{"compound": "zinc-blende ZnSe", "system": "defect pair of substitutional Li on the Zn site and the H interstitial (Li_Zn–Hᵢ), q = 0", "method": "r²SCAN", "Se Bader charge averaged over 3 atoms located 2.5 Å from the center of the defect [e]": -0.93, "q_Bader(Se) for one atom 2.7 Å from the defect center [e]": -0.33, "Zn Bader charge averaged over 2 atoms located 4.0 Å from the center of the defect [e]": 0.80, "Zn Bader charge averaged over 6 atoms located 4.1 Å from the center of the defect [e]": 0.79, "Se Bader charge averaged over 3 atoms located 4.7 Å from the center of the defect [e]": -0.81}
{"compound": "bare α-Al2O3(0001)", "system": "Se atom (bonded to 2 H, and to Al of the surface) of intact adsorbed H2Se, coverage 0.73 per nm²", "method": "r²SCAN on r²SCAN+rVV10 geometries", "remark": "at best metastable, as a reacted form is lower", "ground-state Bader charge of Se [e]": -0.04, "Q_Bader of Se (final state, incl. core-hole charge) [e]": 0.11, "Bader electrons gained by the adsorbate upon core-hole creation (overestimates the charge transfer)": 0.22}
{"compound": "molybdenite (MoS₂)", "space_group": "P6₃/mmc", "system": "defect pair of substitutional Cl on the S site and substitutional Se on the S site (ClS–SeS), 2H polytype, at the measured lattice, charge +1, atom: Se with 3 Mo at 2.52 Å and 6 S at 3.18 Å, part of the defect", "method": "r²SCAN", "ground-state Bader charge of Se [e]": -0.40}